Task: estimate the r2SCAN meta-GGA result for Al$_{2}$Se$_{2}$Te in I4$_{1}$md (-3% [100] uniaxial strain) (remark: without LO-TO splitting).
Answer: ω$_{max}$(Γ) 438 1/cm

Q: What does DFT (PBEsol) give for Ti2AgH2 in I4/mmm (remark: without LO-TO splitting)?
A: The ω$_{max}$(Γ) is 1329 1/cm.

Task: estimate the DFT (PBEsol) result for IrPt$_{2}$Cu in Pmmm (remark: without LO-TO splitting).
Answer: ω$_{max}$(Γ) 206 1/cm

Task: estimate the DFT (PBEsol) result for NaTlCdSe$_{2}$ in C2/m (remark: without LO-TO splitting).
Answer: ω$_{max}$(Γ) 189 1/cm